{"formula": "Sc₆Te₄S", "sg": "C2/m, No. 12", "xc": "r2SCAN+SOC", "remark": "doubtful: the cell and its end members may not have kept one structure", "enthalpy of mixing ΔH_mix from the C2/m end members Sc₆S₅ and Sc₆Te₅ [meV per atom]": -5.714}